Simulation summary

Calculations on an isolated Ga⁰–Ir⁰ atom pair (lowest state identified, atoms colliding head-on, vs. initial relative kinetic energy) with scalar-relativistic r2SCAN (remark: not checked against measurements) yield a distance of closest approach (at 300 eV) of 0.890 Å, a distance of closest approach (at 1000 eV) of 0.665 Å and a distance of closest approach (at 3000 eV) of 0.4919 Å. Calculations on an isolated Cr⁰–Zn⁰ atom pair (lowest state identified, atoms colliding head-on, vs. initial relative kinetic energy) with scalar-relativistic Hartree-Fock (remark: not checked against measurements) yield a distance of closest approach (at 1 eV) of 2.267 Å, a distance of closest approach (at 3 eV) of 1.936 Å, a distance of closest approach (at 10 eV) of 1.579 Å, a distance of closest approach (at 30 eV) of 1.283 Å, a distance of closest approach (at 100 eV) of 0.985 Å and a distance of closest approach (at 300 eV) of 0.736 Å. Calculations on an isolated pair of neutral Mn and Pt atoms (lowest electronic state found, head-on collision, by centre-of-mass energy) with scalar-relativistic MP2 (remark: not checked against measurements; lacks spin-orbit coupling, which matters here; far from CCSD(T), as second order isn't enough) yield a distance of closest approach (at 30 eV) of 1.313 Å. Calculations on an isolated Sc⁰–Br⁰ atom pair (lowest state identified, atoms colliding head-on, vs. initial relative kinetic energy) with scalar-relativistic r2SCAN (remark: not checked against measurements) yield a distance of closest approach (at 1 eV) of 1.789 Å, a distance of closest approach (at 3 eV) of 1.720 Å, a distance of closest approach (at 10 eV) of 1.565 Å, a distance of closest approach (at 30 eV) of 1.345 Å, a distance of closest approach (at 100 eV) of 1.050 Å and a distance of closest approach (at 300 eV) of 0.793 Å. Calculations on an isolated pair of neutral Ge and I atoms (lowest electronic state found, head-on collision, by centre-of-mass energy) with scalar-relativistic ωB97M-V (remark: not checked against measurements) yield a distance of closest approach (at 1 eV) of 1.939 Å, a distance of closest approach (at 3 eV) of 1.856 Å, a distance of closest approach (at 10 eV) of 1.680 Å, a distance of closest approach (at 30 eV) of 1.448 Å, a distance of closest approach (at 100 eV) of 1.153 Å and a distance of closest approach (at 300 eV) of 0.905 Å. Calculations on an isolated H⁰–Te⁰ atom pair (lowest state identified, atoms colliding head-on, vs. initial relative kinetic energy) with scalar-relativistic PBE0 (remark: not checked against measurements) yield a distance of closest approach (at 1 eV) of 1.195 Å, a distance of closest approach (at 3 eV) of 1.125 Å, a distance of closest approach (at 10 eV) of 0.978 Å, a distance of closest approach (at 30 eV) of 0.781 Å, a distance of closest approach (at 100 eV) of 0.539 Å and a distance of closest approach (at 300 eV) of 0.3594 Å. With scalar-relativistic r2SCAN, we obtain for an isolated Ga⁰–Mo⁰ atom pair (lowest state identified, atoms colliding head-on, vs. initial relative kinetic energy) (remark: not checked against measurements) a distance of closest approach (at 1 eV) of 1.969 Å, a distance of closest approach (at 3 eV) of 1.832 Å, a distance of closest approach (at 10 eV) of 1.600 Å, a distance of closest approach (at 30 eV) of 1.359 Å, a distance of closest approach (at 100 eV) of 1.081 Å and a distance of closest approach (at 300 eV) of 0.836 Å. With scalar-relativistic LDA, we obtain for an isolated B⁰–I⁰ atom pair (lowest state identified, atoms colliding head-on, vs. initial relative kinetic energy) (remark: not checked against measurements) a distance of closest approach (at 1000 eV) of 0.4096 Å and a distance of closest approach (at 3000 eV) of 0.2574 Å. With scalar-relativistic r2SCAN, we obtain for an isolated Al⁰–La⁰ atom pair (lowest state identified, atoms colliding head-on, vs. initial relative kinetic energy) (remark: not checked against measurements; r2SCAN's free La atom has a configuration that isn't the lowest in CCSD(T)) a distance of closest approach (at 1 eV) of 2.045 Å, a distance of closest approach (at 3 eV) of 1.905 Å, a distance of closest approach (at 10 eV) of 1.673 Å, a distance of closest approach (at 30 eV) of 1.414 Å and a distance of closest approach (at 100 eV) of 1.086 Å. With scalar-relativistic PBE0, we obtain for an isolated pair of neutral Ar and Kr atoms (lowest electronic state found, head-on collision, by centre-of-mass energy) (remark: the same calculation in r2SCAN missed its lab check on noble gases' repulsion below 80 eV) a distance of closest approach (at 1 eV) of 2.548 Å, a distance of closest approach (at 3 eV) of 2.222 Å, a distance of closest approach (at 10 eV) of 1.839 Å, a distance of closest approach (at 30 eV) of 1.462 Å, a distance of closest approach (at 100 eV) of 1.082 Å and a distance of closest approach (at 300 eV) of 0.795 Å. With scalar-relativistic PBE0, we obtain for an isolated pair of neutral Al and Si atoms (lowest electronic state found, head-on collision, by centre-of-mass energy) (remark: not checked against measurements) a distance of closest approach (at 1 eV) of 1.765 Å, a distance of closest approach (at 3 eV) of 1.653 Å, a distance of closest approach (at 10 eV) of 1.434 Å, a distance of closest approach (at 30 eV) of 1.142 Å, a distance of closest approach (at 100 eV) of 0.822 Å and a distance of closest approach (at 300 eV) of 0.599 Å. Calculations on an isolated pair of neutral Te and Ba atoms (lowest electronic state found, head-on collision, by centre-of-mass energy) with scalar-relativistic CCSD(T) (remark: not checked against measurements) yield a distance of closest approach (at 1 eV) of 2.274 Å, a distance of closest approach (at 3 eV) of 2.178 Å, a distance of closest approach (at 10 eV) of 1.973 Å, a distance of closest approach (at 30 eV) of 1.688 Å, a distance of closest approach (at 100 eV) of 1.338 Å and a distance of closest approach (at 300 eV) of 1.033 Å. Calculations on an isolated pair of neutral Cd and La atoms (lowest electronic state found, head-on collision, by centre-of-mass energy) with scalar-relativistic MP2 (remark: not checked against measurements) yield a distance of closest approach (at 1 eV) of 2.465 Å, a distance of closest approach (at 10 eV) of 1.889 Å, a distance of closest approach (at 30 eV) of 1.570 Å, a distance of closest approach (at 100 eV) of 1.247 Å, a distance of closest approach (at 300 eV) of 0.992 Å and a distance of closest approach (at 1000 eV) of 0.733 Å. With scalar-relativistic LDA, we obtain for an isolated pair of neutral Ca and Mn atoms (lowest electronic state found, head-on collision, by centre-of-mass energy) (remark: not checked against measurements) a distance of closest approach (at 1000 eV) of 0.4922 Å and a distance of closest approach (at 3000 eV) of 0.3296 Å. With scalar-relativistic CCSD(T), we obtain for an isolated Se⁰–Xe⁰ atom pair (lowest state identified, atoms colliding head-on, vs. initial relative kinetic energy) (remark: not checked against measurements) a distance of closest approach (at 1 eV) of 2.414 Å, a distance of closest approach (at 3 eV) of 2.086 Å, a distance of closest approach (at 10 eV) of 1.799 Å, a distance of closest approach (at 30 eV) of 1.527 Å, a distance of closest approach (at 100 eV) of 1.211 Å and a distance of closest approach (at 300 eV) of 0.933 Å. With scalar-relativistic Hartree-Fock, we obtain for an isolated C⁰–Os⁰ atom pair (lowest state identified, atoms colliding head-on, vs. initial relative kinetic energy) (remark: not checked against measurements) a distance of closest approach (at 300 eV) of 0.645 Å, a distance of closest approach (at 1000 eV) of 0.443 Å and a distance of closest approach (at 3000 eV) of 0.295 Å. Calculations on an isolated Cu⁰–Kr⁰ atom pair (lowest state identified, atoms colliding head-on, vs. initial relative kinetic energy) with scalar-relativistic CCSD(T) (remark: not checked against measurements) yield a distance of closest approach (at 1 eV) of 2.058 Å, a distance of closest approach (at 3 eV) of 1.804 Å, a distance of closest approach (at 10 eV) of 1.537 Å, a distance of closest approach (at 30 eV) of 1.289 Å, a distance of closest approach (at 100 eV) of 1.019 Å and a distance of closest approach (at 300 eV) of 0.803 Å. With scalar-relativistic PBE0, we obtain for an isolated Mn⁰–Tl⁰ atom pair (lowest state identified, atoms colliding head-on, vs. initial relative kinetic energy) (remark: not checked against measurements) a distance of closest approach (at 300 eV) of 0.887 Å, a distance of closest approach (at 1000 eV) of 0.656 Å and a distance of closest approach (at 3000 eV) of 0.4749 Å. With scalar-relativistic LDA, we obtain for an isolated pair of neutral Sc and Hf atoms (lowest electronic state found, head-on collision, by centre-of-mass energy) (remark: not checked against measurements; lacks spin-orbit coupling, which matters here) a distance of closest approach (at 1 eV) of 1.741 Å, a distance of closest approach (at 3 eV) of 1.665 Å, a distance of closest approach (at 10 eV) of 1.512 Å, a distance of closest approach (at 30 eV) of 1.312 Å and a distance of closest approach (at 100 eV) of 1.056 Å. With scalar-relativistic ωB97M-V, we obtain for an isolated V⁰–Pb⁰ atom pair (lowest state identified, atoms colliding head-on, vs. initial relative kinetic energy) (remark: not checked against measurements) a distance of closest approach (at 300 eV) of 0.894 Å, a distance of closest approach (at 1000 eV) of 0.654 Å and a distance of closest approach (at 3000 eV) of 0.4684 Å. Calculations on an isolated Ca⁰–Os⁰ atom pair (lowest state identified, atoms colliding head-on, vs. initial relative kinetic energy) with scalar-relativistic MP2 (remark: not checked against measurements; lacks spin-orbit coupling, which matters here; less sure, as one determinant describes the pair poorly) yield a distance of closest approach (at 1 eV) of 1.837 Å. With scalar-relativistic CCSD(T), we obtain for an isolated Ca⁰–La⁰ atom pair (lowest state identified, atoms colliding head-on, vs. initial relative kinetic energy) (remark: not checked against measurements) a distance of closest approach (at 10 eV) of 1.832 Å, a distance of closest approach (at 30 eV) of 1.500 Å, a distance of closest approach (at 100 eV) of 1.156 Å, a distance of closest approach (at 300 eV) of 0.873 Å, a distance of closest approach (at 1000 eV) of 0.609 Å and a distance of closest approach (at 3000 eV) of 0.4233 Å. With scalar-relativistic LDA, we obtain for an isolated P⁰–Zn⁰ atom pair (lowest state identified, atoms colliding head-on, vs. initial relative kinetic energy) (remark: not checked against measurements) a distance of closest approach (at 1 eV) of 1.724 Å, a distance of closest approach (at 3 eV) of 1.606 Å, a distance of closest approach (at 10 eV) of 1.402 Å, a distance of closest approach (at 30 eV) of 1.163 Å, a distance of closest approach (at 100 eV) of 0.895 Å and a distance of closest approach (at 300 eV) of 0.688 Å. With scalar-relativistic PBE0, we obtain for an isolated pair of neutral Mg and Te atoms (lowest electronic state found, head-on collision, by centre-of-mass energy) (remark: not checked against measurements) a distance of closest approach (at 1000 eV) of 0.531 Å.